First-principles data

r2SCAN predicts that monoclinic SrPd7Sn2P2 (space group No. 12) has an imaginary dielectric function ε2 (interband only) at 0.5 eV of 51, an imaginary dielectric function ε2 (interband only) at 0.75 eV of 33, an imaginary dielectric function ε2 (interband only) at 1 eV of 28, an imaginary dielectric function ε2 (interband only) at 1.25 eV of 22, an imaginary dielectric function ε2 (interband only) at 1.5 eV of 17 and an imaginary dielectric function ε2 (interband only) at 2 eV of 13.